Computed values

rev-vdW-DF2 run on reaction Ir(CH2CHCHCH2)(Cp)* → Ir(cyclo[CCHCHCHCH])(CH2CHCHCH2)* + H* on Ir(111) precovered with 5.6 CO per nm², slab area 1.61 × 10⁻¹⁴ cm² per cell (remark: this method missed its lab check on clean surfaces' barriers; the barrier may be too low, as DFT didn't follow the whole path) finished: transition-state energy relative to the adsorbed reactant = 0.29 eV, change in transition-state energy from the clean surface, with both energies relative to the gas = -0.13 eV
rev-vdW-DF2 run on reaction Mo(PhMe)2* → Mo(cyclo[C(CH2)CHCHCHCHCH])(PhMe)* + H* on Mo(110) precovered with 9.1 NH per nm², slab area 1.75 × 10⁻¹⁴ cm² per cell (remark: this method missed its lab check on clean surfaces' barriers; the layer has a lower arrangement that the search missed; the barrier may be too high, as the path starts above the reactants' lowest state; the layer rearranges into a higher form than its reference, and a lower one may exist) finished: transition-state energy relative to the adsorbed reactant = 0.84 eV, change in transition-state energy from the clean surface, with both energies relative to the gas = 1.61 eV
optB88-vdW//rev-vdW-DF2 run on the reaction Rh(EtCp)(chd)* → Rh(chd)* + (EtCp)* on Rh(111) precovered with 7.6 O per nm², 1.57 nm² cell, chd: 1,3-cyclohexadiene (remark: the same calculation in rev-vdW-DF2 missed its lab check on clean surfaces' barriers; the layer rearranges into a lower form than its reference; includes a transfer of charge that depends on the cell, and is probably overstated; the layer has a lower arrangement that the search missed; counts from the reactant's rearranged layer; the top may be too high, as its layer is in a higher form than the reactant's; the search may have missed a lower arrangement of the layer; DFT didn't follow the whole path) finished: transition-state energy relative to the adsorbed reactant = 1.18 eV